{"formula": "Si (silicon)", "case": "complex of a substitutional gallium impurity and an interstitial manganese atom (Ga_Si–Mn_i), charge +1, spin 5/2, about C3v symmetry, nucleus: Si with 4 Si at 2.34 to 2.36 Å, 4.86 Å from the atom with the most spin, mean of 3 alike", "xc": "HSE", "remark": "the isotropic part lacks core polarization", "Si-29 contact hyperfine constant [MHz]": -3.91, "axial component b of the ²⁹Si hyperfine tensor (A∥ = a + 2b) [MHz]": -0.75}
{"formula": "second intermediate of the SiF3–OSiH3 cluster (modelling SiO2) during acid hydrolysis of its Si–O bond with H3O⁺ in water", "case": "1 further explicit water, etchant at 1 mol/L, associative path; at this point: adduct", "xc": "B3LYP-D4/C-PCM", "remark": "a structure keeps a stray imaginary mode", "d(Si–O) for the bond to the leaving group [Å]": 1.967}
{"formula": "bare (110) surface of In0.5Ga0.5As", "case": "etch step HF(g) → F (on 1 Ga) + H (on 1 As) (HF splitting its H-F bond, starting over Ga and As), A_cell = 1.46 nm²", "xc": "r2SCAN+rVV10", "remark": "the alloy is an ordered stand-in", "scissile F–H bond length in the transition structure [Å]": 1.32, "lower limit of the transition-state imaginary vibrational frequency [1/cm]": 806}
{"formula": "gaseous CH3C(CH3)NCHCH2", "case": "10 Pa in 100 Pa N2", "xc": "unimolecular rate theory on ωB97M-V//PBE0-D3(BJ)", "remark": "this method missed its lab check on main-group rates; faster routes may be missing", "common logarithm of the upper bound to the total one-step unimolecular thermal decomposition rate in s⁻¹ at 100 °C": -31.6, "common logarithm of the upper bound to the total one-step unimolecular thermal decomposition rate in s⁻¹ at 200 °C": -20.8, "common logarithm of the upper bound to the total one-step unimolecular thermal decomposition rate in s⁻¹ at 300 °C": -13.7, "common logarithm of the upper bound to the total one-step unimolecular thermal decomposition rate in s⁻¹ at 400 °C": -8.8, "lower bound on the temperature at which the total one-step unimolecular decomposition rate reaches 0.01 s⁻¹ [°C]": 610}